Calculated properties

compound  space group  theory  result  lab value
CaSO4  P6222  r2SCAN+rVV10  mean surface energy of the equilibrium shape 0.56 J/m²; share of the equilibrium shape on its main form of face 62 %; flatness of the equilibrium shape 1; elongation of the equilibrium shape 1.59; sphericity of the equilibrium shape 0.89; formation energy of a 5 nm particle -2.352 eV per atom  -
TiO2(B)  C2/m  r2SCAN  mean surface energy of the equilibrium shape 0.78 J/m²; share of the equilibrium shape on its main form of face 36 %; flatness of the equilibrium shape 1.13; elongation of the equilibrium shape 1.38; sphericity of the equilibrium shape 0.86; formation energy of a 5 nm particle -3.243 eV per atom  TiO2 (rutile, P42/mnm): mean surface energy = 2.2 J/m² (calorimetry)
PtV2  Cmcm, orthorhombic  r2SCAN  mean surface energy of the equilibrium shape 2.27 J/m²; flatness of the equilibrium shape 1.11; elongation of the equilibrium shape 1.08; formation energy of a 5 nm particle -0.171 eV per atom  -
CdMn5Sb3  P4/nmm, tetragonal  r2SCAN  mean surface energy of the equilibrium shape 0.61 J/m²; share of the equilibrium shape on its main form of face 43 %; flatness of the equilibrium shape 1.6; elongation of the equilibrium shape 1; sphericity of the equilibrium shape 0.87; formation energy of a 5 nm particle -0.029 eV per atom  -
wurtzite InP  P63mc  r2SCAN+rVV10  mean surface energy of the equilibrium shape 0.83 J/m²; flatness of the equilibrium shape 1  InP (F-43m): surface energy = 0.86 J/m² ((110) face, fracture surface energy)
Bi3In2Hf9Cs  P-3m1, trigonal  r2SCAN+rVV10  mean surface energy of the equilibrium shape 0.39 J/m²; share of the equilibrium shape on its main form of face 81 %; flatness of the equilibrium shape 7.71; elongation of the equilibrium shape 1; sphericity of the equilibrium shape 0.49; formation energy of a 5 nm particle -0.116 eV per atom  -
ThGd2CaS6  Pmn21, orthorhombic  r2SCAN  mean surface energy of the equilibrium shape 0.68 J/m²; flatness of the equilibrium shape 1.66  -
AlIn2RbCs2Se6  I4/mcm, tetragonal  r2SCAN+rVV10  mean surface energy of the equilibrium shape 0.34 J/m²; share of the equilibrium shape on its main form of face 38 %; flatness of the equilibrium shape 1; elongation of the equilibrium shape 1.78; sphericity of the equilibrium shape 0.91; formation energy of a 5 nm particle -1.098 eV per atom  -